gamma-Ca2GeO4, Li-on-Ca substitution (Li_Ca), site 4a at 0 0 0
functional: r2SCAN with HSE06 band edges
remark: further charges may be stable
emission FWHM at 300 K for electron capture in charge state 0: 0.69 eV

SrBi2O6 (P-31m, No. 162), Bi vacancy defect (v_Bi)
functional: r2SCAN with HSE06 band edges
emission FWHM at 300 K for electron capture in charge state +3: 0.48 eV

La2ScAlO6 (P21/c, No. 14), N-on-O substitution (N_O), site 4e at 0.33 0.23 0.04
functional: r2SCAN with HSE06 band edges
remark: further charges may be stable
emission FWHM at 300 K for electron capture in charge state 0: 0.62 eV

CdInPS (R3m, No. 160), P vacancy defect (v_P)
functional: r2SCAN+rVV10 with HSE06 band edges
remark: further charges may be stable
photoluminescence linewidth at 300 K for recombination of a valence-band hole with the defect in charge state 0: 0.37 eV

B-Ta2O5, As-on-Ta substitution (As_Ta)
functional: r2SCAN with HSE06 band edges
photoluminescence linewidth at 300 K for recombination of a valence-band hole with the defect in charge state -2: 0.64 eV

TaI2Cl2 (Immm, No. 71), Se-on-Cl substitution (Se_Cl)
functional: r2SCAN+rVV10 with HSE06 band edges
photoluminescence linewidth at 300 K for recombination of a valence-band hole with the defect in charge state -1: 0.33 eV

ordered ZnSiSb0.5As1.5 (C2, No. 5), Tb-on-Zn substitution (Tb_Zn)
functional: r2SCAN with HSE06 band edges
photoluminescence linewidth at 300 K for recombination of a valence-band hole with the defect in charge state 0: 0.30 eV

MgCN2 (R-3m), interstitial Cu
functional: r2SCAN with HSE06 band edges
photoluminescence linewidth at 300 K for recombination of a valence-band hole with the defect in charge state -1: 0.81 eV